r2SCAN meta-GGA predicts that an excess chlorine atom in a-Ta50C25N25 (one simulation box, in the deepest energy well, surrounded by Ta at 2.44, 2.55, 2.56 and 2.76 Å) (remark: a most stable site has a host atom moved to another place, and a lower one may have been missed; a learned potential made the glass) has a lowest of the three Cl vibrational frequencies with host atoms fixed of 223 cm⁻¹, a median of the three chlorine vibration frequencies in the frozen-host approximation of 249 cm⁻¹ and a ν_max of the three Cl modes (host fixed) of 344 cm⁻¹.